First-principles data

Compound & Space group & Method & Result \\
\hline
trigonal BaEuCu2Sb2 & No. 164 & r2SCAN+rVV10 & electrons per atom (filled shells, Ba 5p) 6.0; band centre from the Fermi level (filled shells, Ba 5p) -14.20 eV; electrons per atom (filled shells, Eu 5d) 1.7; electrons per atom (filled shells, Eu 4f) 6.9; band centre from the Fermi level (filled shells, Eu 4f) -0.33 eV; electrons per atom (filled shells, Cu 3d) 9.8 \\
monoclinic Y6SbTe3Se2 & No. 12 & r2SCAN+rVV10 & interband ε2 (0.5 eV) 38; interband ε2 (0.75 eV) 17; interband ε2 (1 eV) 16; interband ε2 (1.25 eV) 16; interband ε2 (1.5 eV) 7.6; interband ε2 (2 eV) 3.9 \\
rhombohedral RaSrSe2 & No. 166 & r2SCAN+rVV10 & formation energy -2.30 eV per atom \\
monoclinic K3Ca2BiO6 & No. 12 & DFT-r2SCAN & electrons per atom (filled shells, K 3p) 6.0; band centre from the valence band top (filled shells, K 3p) -12.03 eV; electrons per atom (filled shells, Bi 6s) 1.0; band centre from the valence band top (filled shells, Bi 6s) -7.85 eV; electrons per atom (filled shells, Bi 6p) 1.2; band centre from the valence band top (filled shells, Bi 6p) -2.94 eV \\
monoclinic FeV2O6 & No. 12 & r2SCAN+U & largest spin moment within a sphere 3.37 μB \\
orthorhombic NiPt3O6 & No. 65 & r2SCAN+U & gap slope with pressure 3.9 meV/GPa; theoretical gap slope with log volume -0.87 eV; theoretical least direct gap slope with log volume -0.52 eV; log moment slope with log volume 0.02; hydrostatic bulk modulus 222 GPa \\
Y4GaSe2S & P2/m & DFT-r2SCAN & shear modulus 45.4 GPa; Young's modulus 113 GPa; Poisson ratio 0.25; density 5.35 g/cm³; hydrostatic bulk modulus 74.9 GPa; universal anisotropy index 1.1 \\
MgTi3Zn6 & P21/m & DFT-r2SCAN & mean Bader charge (Mg) 1.55 e; mean Bader charge (Ti) 1.04 e; mean Bader charge (Zn) -0.78 e \\